First-principles data

crystal & space group & method & remark & energy of mixing ΔE_mix (reference states: RbSnInCl6 and RbSnInBr6, both in space group P312) [meV per atom] \\
\hline
RbSnInBr2Cl4 & C2 & HSE06 hybrid DFT & doubtful: the cell and its end members may not have kept one structure & -0.139 \\